Computed values

formula	symmetry	case	functional	remark	result
Sb	I41/amd	-	PBEsol	-	electronic density of states near the Fermi level (within about 0.2 eV) 0.531 states/eV per atom; average Fermi velocity 13.73 10⁵ m/s
HfSSe	-	sheet	PBE	-	conduction band minimum below the vacuum level 4.94 eV
Sn2SSe3	P3m1	-	PBE+D3(BJ)	-	directionally averaged hole effective mass (harmonic mean) 0.696 m₀
Fe4Ni3	Immm	-2.4% biaxial strain in the (001) plane	PBEsol	-	electronic density of states near the Fermi level (within about 0.2 eV) 0.780 states/eV per atom; spin polarisation in the vicinity of the Fermi level -26.35 %; max. atomic spin moment ms 2.463 μ_B; strain energy 17.94 meV per atom; mean in-plane stress σ∥ (positive = tensile) -10.92 GPa
zirconium orthogermanate	Cmmm	-	PBE	-	computed electronic band gap 1.30 eV
ScGaAl2O6	P-3m1	-	r²SCAN	-	cell volume per atom 9.9 Å^3/atom
IrCo3GeSi3	R3	-	PET-OMat-S (machine-learned potential)	-	lowest zone-center optical phonon frequency (negative if imaginary) 106.5 cm-1
Hf3TiS5Se3	P3m1	-	rVV10	doubtful: the gap is so narrow that the bands may be inverted	directionally averaged hole effective mass (harmonic mean) 0.168 m₀